{"formula": "Se2 Sr1", "sg": "I4/mmm, No. 139", "xc": "GGA-PBEsol", "volume [Å³ per atom]": 28.5}
{"formula": "TaAlAg2", "sg": "Pccm", "case": "2 + 2 superlattice", "xc": "PET-OMAD-S (machine-learned potential)", "volume [Å³ per atom]": 16.7}